Simulation summary

| crystal | space group | method | result |
|---|---|---|---|
| Cs$_2$VTeSe$_2$ | #12 | r2SCAN+rVV10 | 5p-projected electron count per Cs site in the occupied bands 6.0; barycentre of the filled part of the Cs 5p band referenced to the valence band edge E$_v$ -8.58 eV; 3d-projected electron count per V site in the occupied bands 3.8; barycentre of the filled part of the V 3d band referenced to the valence band edge E$_v$ -1.97 eV; 5s-projected electron count per Te site in the occupied bands 1.8; barycentre of the filled part of the Te 5s band referenced to the valence band edge E$_v$ -10.28 eV |
| TiPd$_4$Au | #67 | r2SCAN | 3d-projected electron count per Ti site in the occupied bands 2.6; occupied Ti 3d band center relative to the Fermi level -2.44 eV; 4d-projected electron count per Pd site in the occupied bands 9.3; occupied Pd 4d band center relative to the Fermi level -2.80 eV; 5d-projected electron count per Au site in the occupied bands 9.6; occupied Au 5d band center relative to the Fermi level -4.83 eV |
| CsTlIBr | #160 | r2SCAN+rVV10 | 5p-projected electron count per Cs site in the occupied bands 6.0; barycentre of the filled part of the Cs 5p band referenced to the valence band edge E$_v$ -7.46 eV; 6s-projected electron count per Tl site in the occupied bands 2.0; barycentre of the filled part of the Tl 6s band referenced to the valence band edge E$_v$ -3.51 eV; 6p-projected electron count per Tl site in the occupied bands 0.9; 5p-projected electron count per I site in the occupied bands 5.5 |
| Ba$_2$Ag$_3$In$_2$ | #63 | r2SCAN | 5p-projected electron count per In site in the occupied bands 2.5; occupied In 5p band center relative to the Fermi level -2.28 eV |
| YPd8Zn2 | C2/m | r2SCAN | 4d-projected electron count per Y site in the occupied bands 1.9; occupied Y 4d band center relative to the Fermi level -3.12 eV; 4d-projected electron count per Pd site in the occupied bands 9.4; occupied Pd 4d band center relative to the Fermi level -2.71 eV; 3d-projected electron count per Zn site in the occupied bands 10; occupied Zn 3d band center relative to the Fermi level -7.18 eV |
| Y$_3$Mg$_3$AgZn$_2$ | #189 | r2SCAN | 4d-projected electron count per Y site in the occupied bands 2.5; occupied Y 4d band center relative to the Fermi level -1.35 eV; 4d-projected electron count per Ag site in the occupied bands 9.8; occupied Ag 4d band center relative to the Fermi level -5.36 eV; 3d-projected electron count per Zn site in the occupied bands 9.9; occupied Zn 3d band center relative to the Fermi level -7.07 eV |
| CrPd9Bi2 | P4/mmm | r2SCAN | 6p-projected electron count per Bi site in the occupied bands 2.9; occupied Bi 6p band center relative to the Fermi level -4.60 eV |
| Ba$_2$Pd$_4$In$_3$Sb | #115 | r2SCAN | 5p-projected electron count per In site in the occupied bands 2.1; occupied In 5p band center relative to the Fermi level -2.36 eV; 5s-projected electron count per Sb site in the occupied bands 1.6; occupied Sb 5s band center relative to the Fermi level -9.51 eV; 5p-projected electron count per Sb site in the occupied bands 3.6; occupied Sb 5p band center relative to the Fermi level -2.99 eV |
| HgIn$_2$Bi | #225 | r2SCAN+rVV10 | 5d-projected electron count per Hg site in the occupied bands 9.9; occupied Hg 5d band center relative to the Fermi level -7.34 eV; 5s-projected electron count per In site in the occupied bands 1.6; occupied In 5s band center relative to the Fermi level -4.48 eV; 5p-projected electron count per In site in the occupied bands 1.7; 6s-projected electron count per Bi site in the occupied bands 1.8 |
| LaYIr$_2$Al | #44 | r2SCAN | 5d-projected electron count per La site in the occupied bands 2.3; occupied La 5d band center relative to the Fermi level -2.82 eV; 4f-projected electron count per La site in the occupied bands 0.2; occupied La 4f band center relative to the Fermi level -2.11 eV; 4d-projected electron count per Y site in the occupied bands 1.9; occupied Y 4d band center relative to the Fermi level -2.70 eV |
| La$_2$NiIr$_4$Ga$_3$ | #115 | r2SCAN | 5d-projected electron count per La site in the occupied bands 2.0; occupied La 5d band center relative to the Fermi level -2.86 eV; 4f-projected electron count per La site in the occupied bands 0.2; occupied La 4f band center relative to the Fermi level -1.93 eV; 3d-projected electron count per Ni site in the occupied bands 8.7; occupied Ni 3d band center relative to the Fermi level -1.90 eV |
| MnPt5 | Cmmm | r2SCAN | 3d-projected electron count per Mn site in the occupied bands 5.5; occupied Mn 3d band center relative to the Fermi level -2.83 eV; 5d-projected electron count per Pt site in the occupied bands 9.0; occupied Pt 5d band center relative to the Fermi level -3.42 eV |
| C$_{17}$H$_{16}$BrClN$_2$Pt | #2 | r2SCAN+rVV10 | 2p-projected electron count per C site in the occupied bands 2.8; barycentre of the filled part of the C 2p band referenced to the valence band edge E$_v$ -5.16 eV; 4p-projected electron count per Br site in the occupied bands 5.0; barycentre of the filled part of the Br 4p band referenced to the valence band edge E$_v$ -2.80 eV; 3p-projected electron count per Cl site in the occupied bands 5.6; barycentre of the filled part of the Cl 3p band referenced to the valence band edge E$_v$ -1.77 eV |
| CaLaRu2Sn2 | P4mm | r2SCAN | 5d-projected electron count per La site in the occupied bands 2.1; occupied La 5d band center relative to the Fermi level -2.28 eV; 4f-projected electron count per La site in the occupied bands 0.2; occupied La 4f band center relative to the Fermi level -1.65 eV; 4d-projected electron count per Ru site in the occupied bands 7.6; occupied Ru 4d band center relative to the Fermi level -1.98 eV |
| C$_{14}$H$_{12}$MnN$_2$O$_4$S | #2 | r2SCAN+rVV10 | 2p-projected electron count per C site in the occupied bands 2.6; barycentre of the filled part of the C 2p band referenced to the valence band edge E$_v$ -6.16 eV; 2p-projected electron count per O site in the occupied bands 4.8; barycentre of the filled part of the O 2p band referenced to the valence band edge E$_v$ -4.40 eV; 3p-projected electron count per S site in the occupied bands 3.9; barycentre of the filled part of the S 3p band referenced to the valence band edge E$_v$ -3.10 eV |
| Sc$_2$ZnAl$_2$ | #12 | r2SCAN | 3d-projected electron count per Sc site in the occupied bands 1.9; occupied Sc 3d band center relative to the Fermi level -1.41 eV; 3d-projected electron count per Zn site in the occupied bands 9.9; occupied Zn 3d band center relative to the Fermi level -7.55 eV; 3p-projected electron count per Al site in the occupied bands 2.8; occupied Al 3p band center relative to the Fermi level -2.41 eV |
| Sr2Rh4Sn3Ge | P-4m2 | r2SCAN | 4s-projected electron count per Ge site in the occupied bands 1.5; occupied Ge 4s band center relative to the Fermi level -8.74 eV; 4p-projected electron count per Ge site in the occupied bands 2.8; occupied Ge 4p band center relative to the Fermi level -3.12 eV |
| C$_9$H$_{13}$N$_5$S$_2$ | #2 | r2SCAN+rVV10 | 3p-projected electron count per S site in the occupied bands 4.5; barycentre of the filled part of the S 3p band referenced to the valence band edge E$_v$ -1.37 eV |
| Ba6Pt2Zn | P-31m | r2SCAN | 5p-projected electron count per Ba site in the occupied bands 6.0; occupied Ba 5p band center relative to the Fermi level -14.36 eV; 5d-projected electron count per Pt site in the occupied bands 9.5; occupied Pt 5d band center relative to the Fermi level -3.03 eV; 3d-projected electron count per Zn site in the occupied bands 10; occupied Zn 3d band center relative to the Fermi level -7.40 eV |
| CaPt2Zn3 | P6/mmm | r2SCAN | 5d-projected electron count per Pt site in the occupied bands 9.4; occupied Pt 5d band center relative to the Fermi level -3.33 eV; 3d-projected electron count per Zn site in the occupied bands 10; occupied Zn 3d band center relative to the Fermi level -7.60 eV |
| Ti$_3$Au$_4$Sn$_4$ | #121 | r2SCAN | 5p-projected electron count per Sn site in the occupied bands 3.1; barycentre of the filled part of the Sn 5p band referenced to the valence band edge E$_v$ -2.76 eV |
| C$_{16}$H$_{12}$N$_2$O | #1 | r2SCAN+rVV10 | 2p-projected electron count per C site in the occupied bands 2.8; barycentre of the filled part of the C 2p band referenced to the valence band edge E$_v$ -4.61 eV; 1s-projected electron count per H site in the occupied bands 0.7; barycentre of the filled part of the H 1s band referenced to the valence band edge E$_v$ -5.12 eV; 2p-projected electron count per O site in the occupied bands 4.2; barycentre of the filled part of the O 2p band referenced to the valence band edge E$_v$ -4.71 eV |
| Pd$_4$BiSb | #12 | r2SCAN | 4d-projected electron count per Pd site in the occupied bands 9.4; occupied Pd 4d band center relative to the Fermi level -2.81 eV; 6s-projected electron count per Bi site in the occupied bands 1.8; occupied Bi 6s band center relative to the Fermi level -11.09 eV; 6p-projected electron count per Bi site in the occupied bands 3.1; occupied Bi 6p band center relative to the Fermi level -3.90 eV |
| Rb$_3$YNp$_2$S$_6$ | #12 | r2SCAN+rVV10 | 3p-projected electron count per S site in the occupied bands 4.8; barycentre of the filled part of the S 3p band referenced to the valence band edge E$_v$ -3.24 eV |
| SrCaZnAl | #216 | r2SCAN | 3d-projected electron count per Zn site in the occupied bands 10; occupied Zn 3d band center relative to the Fermi level -7.14 eV; 3p-projected electron count per Al site in the occupied bands 3.3; occupied Al 3p band center relative to the Fermi level -0.98 eV |
| V$_2$Ni$_3$B$_2$ | #65 | r2SCAN | 3d-projected electron count per V site in the occupied bands 3.9; occupied V 3d band center relative to the Fermi level -2.76 eV; 3d-projected electron count per Ni site in the occupied bands 8.8; occupied Ni 3d band center relative to the Fermi level -2.06 eV; 2p-projected electron count per B site in the occupied bands 2.7; occupied B 2p band center relative to the Fermi level -5.04 eV |
| Ba$_2$CuGa$_4$Ge$_3$ | #115 | r2SCAN | 4p-projected electron count per Ga site in the occupied bands 2.2; occupied Ga 4p band center relative to the Fermi level -3.72 eV; 4s-projected electron count per Ge site in the occupied bands 1.4; occupied Ge 4s band center relative to the Fermi level -8.73 eV; 4p-projected electron count per Ge site in the occupied bands 3.0; occupied Ge 4p band center relative to the Fermi level -3.48 eV |
| ScO | #59 | r2SCAN | 3d-projected electron count per Sc site in the occupied bands 1.4; occupied Sc 3d band center relative to the Fermi level -3.97 eV; 2p-projected electron count per O site in the occupied bands 5.0; occupied O 2p band center relative to the Fermi level -6.24 eV |
| Ag$_3$NbS$_4$ | #31 | r2SCAN | 4d-projected electron count per Ag site in the occupied bands 9.8; barycentre of the filled part of the Ag 4d band referenced to the valence band edge E$_v$ -3.27 eV; 4d-projected electron count per Nb site in the occupied bands 3.8; 3p-projected electron count per S site in the occupied bands 4.7; barycentre of the filled part of the S 3p band referenced to the valence band edge E$_v$ -3.09 eV |
| ScCoPdSn | #216 | r2SCAN | 3d-projected electron count per Sc site in the occupied bands 2.0; occupied Sc 3d band center relative to the Fermi level -2.40 eV; 3d-projected electron count per Co site in the occupied bands 7.8; occupied Co 3d band center relative to the Fermi level -2.40 eV; 4d-projected electron count per Pd site in the occupied bands 9.3; occupied Pd 4d band center relative to the Fermi level -3.86 eV |
| Cs$_3$Np$_3$SnSe$_8$ | #166 | r2SCAN+rVV10 | 5p-projected electron count per Cs site in the occupied bands 6.0; occupied Cs 5p band center relative to the Fermi level -9.27 eV; 6d-projected electron count per Np site in the occupied bands 2.0; 5f-projected electron count per Np site in the occupied bands 4.1; occupied Np 5f band center relative to the Fermi level -0.92 eV; 5s-projected electron count per Sn site in the occupied bands 1.6 |
| K$_3$TlU$_2$Se$_6$ | #12 | r2SCAN+rVV10 | 3p-projected electron count per K site in the occupied bands 6.0; barycentre of the filled part of the K 3p band referenced to the valence band edge E$_v$ -13.96 eV; 6s-projected electron count per Tl site in the occupied bands 1.9; barycentre of the filled part of the Tl 6s band referenced to the valence band edge E$_v$ -4.19 eV; 6p-projected electron count per Tl site in the occupied bands 1.1; 6d-projected electron count per U site in the occupied bands 2.3 |